Calculated properties

We ran r2SCAN+rVV10 on a neutral As atom on N's site in H-covered AlN(0001)-2×2 with N adatoms (1.00 nm² cell) (remark: includes a rearrangement of the surface) and found that its mean length of the As atom's bonds to the host (in an adatom's place) is 2.52 Å, its mean length of the As atom's bonds to the host (in the second atomic layer) is 2.43 Å and its mean length of the As atom's bonds to the host (in the fourth atomic layer) is 2.42 Å.